According to B3LYP-D4/C-PCM, the first transition state for breaking the Si-N bond between Si(OH)3 and NHSi(OH)3 (SiN cluster model) by H3PO4 together with H3O⁺ in aqueous solution (3 further explicit waters, etchant at 1 mol/L, its parts already together, associative path; at this point: Si-O forms) has a length of the Si–N bond to the leaving group of 1.840 angstrom, a magnitude of the unstable-mode frequency of 59 1/cm, a Si-O distance (forming bond) of 2.766 angstrom and a ∠(incoming group···central atom–leaving group) of 169 °.
According to B3LYP-D4/C-PCM, the third transition state in the aqueous cleavage of the Si-N bond of Si(NH2)(OH)2-N(SiH3)2 (a cluster model of silicon nitride) by HF with H3PO4 (3 further explicit waters, etchant at 1 mol/L, its parts already together, associative path; at this point: Si-N breaks) has a length of the Si–N bond to the leaving group of 2.477 angstrom and a magnitude of the unstable-mode frequency of 142 1/cm.
At the B3LYP-D4/C-PCM level, the second transition state in the aqueous cleavage of the Si-N bond of Si(NHSiH3)2(NH2)-NH2 (a cluster model of silicon nitride) by two HF (3 further explicit waters, etchant at 1 mol/L, its parts already together, associative path; at this point: 2 H transfers) shows a length of the Si–N bond to the leaving group of 1.976 angstrom and a magnitude of the unstable-mode frequency of 916 1/cm.
At the B3LYP-D4/C-PCM level, the second intermediate that forms as the OH⁻ ion splits the Si–N bond of an aqueous Si(NH2)3-NH2 cluster used to model Si3N4 (2 further explicit waters, etchant at 1 mol/L, associative path; at this point: adduct) shows a length of the Si–N bond to the leaving group of 2.052 angstrom, a new Si–O bond length of 1.760 angstrom and an angle between the newly bound group and the leaving group at the reaction center of 178 °.
According to B3LYP-D4/C-PCM, the third transition state in the aqueous cleavage of the Si-N bond of Si(NHSiH3)(OH)2-NHSiH3 (a cluster model of silicon nitride) by OH⁻ with N(CH3)4⁺ (3 further explicit waters, etchant at 1 mol/L, its parts already together, associative path; at this point: Si-N breaks and H transfer) has a length of the Si–N bond to the leaving group of 2.361 angstrom and a magnitude of the unstable-mode frequency of 103 1/cm.
According to ωB97X-D3(BJ), the product complex of the gas-phase ligand exchange Ti(N(CH3)2)2Cl2 + SiH2Cl2 → Ti(N(CH3)2)Cl3 + SiH2ClN(CH3)2 (singlet spin state) has a distance between the Si and N atoms that become bonded in the reaction of 1.78 angstrom and a Mayer bond order (MBO) of the Si–N bond created during the reaction of 0.91.
According to B3LYP-D4/C-PCM, the second intermediate in the aqueous cleavage of the Si-N bond of Si(NH2)F2-N(SiH3)2 (a cluster model of silicon nitride) by HF with HCl (3 further explicit waters, etchant at 1 mol/L, its parts already together, associative path; at this point: adduct) has a length of the Si–N bond to the leaving group of 1.786 angstrom, a new Si–O bond length of 1.962 angstrom and an angle between the newly bound group and the leaving group at the reaction center of 177 °.
According to B3LYP-D4/C-PCM, the intermediate along the aqueous pathway breaking the Si–N bond of the Si3N4 model cluster Si(OH)3-NH2 with anionic HF2⁻ (6 further explicit waters, etchant at 1 mol/L, associative path; at this point: adduct) has a length of the Si–N bond to the leaving group of 1.962 angstrom, a new Si–F bond length of 1.725 angstrom and an angle between the newly bound group and the leaving group at the reaction center of 177 °.